Computed values

trigonal Pt3AlO2 (P-3m1) by DFT-r2SCAN -> modulus of rigidity 76 GPa, E 206 GPa